DFT results

## alpha-Al2O3 (R-3c), Ge on Al's site next to Y on Al's site, charge 0, spin 1/2, about C3 symmetry
DD-PBE0 on HSE06 geometries results
remark: this charge is never the stable one
sum of Al atomic spin populations: 0.02 electrons
sum of Ge atomic spin populations: 0.40 electrons
sum of O atomic spin populations: 0.59 electrons
sum of Y atomic spin populations: 0.00 electrons

## wurtzite aluminum nitride, Zr-Ca pair (Zr_{Al}–Ca_{Al}), q = +1, S = 1/2, approximately C1 symmetry
PBEsol on HSE06 geometries results
sum of Al atomic spin populations: 0.02 electrons
sum of Ca atomic spin populations: 0.05 electrons
sum of N atomic spin populations: 0.94 electrons
sum of Zr atomic spin populations: 0.00 electrons